DFT results

When the band of the Si-Cl stretch of Cl bonded to Si (mixed with the motion of the slab's own bonds; one mode per cell) at the reacting site before the step Cl* + H* → HCl(g) (with one atom from each of two neighbouring top atoms that aren't dimerised (SiH-Cl and GeH-H); each site atom also has an outer H) on Si(001)-(2×1) surface terminated with hydrogen except at the reaction site (2.4 nm² cell) is calculated with PBEsol, the average interatomic distance in the bonds that stretch is 2.079 Å.
When the band of the antisymmetric C-H stretch of CH3 bonded to C (4 modes per cell) at the reacting site after the step O-H* + O-Hf(NEtMe)3* → (O)2Hf(NEtMe)2* + HNEtMe (earlier: Hf(NEtMe)4 binds at O-H and loses NEtMe as HNEtMe) on amorphous SiO2 with 4.1 OH per nm² (1.5 nm² cell) is calculated with PBEsol (remark: one small patch, and a learned potential made the glass; the product may have lower forms), the average interatomic distance in the bonds that stretch is 1.103 Å.
We ran rev-vdW-DF2 on the band of the symmetric N-H stretch of weakly hydrogen-bonded NH2 bonded to Si (one mode per cell) at the reacting site after the step N-H* + SiMe2(NMe2)2 → N-SiMe2(NMe2)* + HNMe2 on β-Si3N4(0001) with 6.0 NH2 and 6.0 NH per nm² (1.5 nm² cell) (remark: the product may have lower forms) and found that its average interatomic distance in the bonds that stretch is 1.023 Å.